Within RPBE, a single Rh adatom at an A-type step on Rh(111) with 50% Ag in the edge row, at every other site (remark: the adatom is metastable, as it's lower once it enters or rearranges the surface; the added element's arrangement is assumed) is found to have an E(step foot) − E(terrace) of -0.822 eV.